DFT results

According to r2SCAN with HSE06 band edges, Cl on the O site (Cl_O) in stetindite (CeSiO4) (at the defect's most favorable μ limit) (remark: further charges may be stable) has a formation energy with Fermi level in mid gap of 1.14 eV. At the r2SCAN+rVV10 level, Pu3I7Cl (P3m1) shows a layer thickness between outermost nuclei of 3.62 Å, a layer spacing in the crystal of 6.83 Å and a shortest contact between layers of 4.16 Å.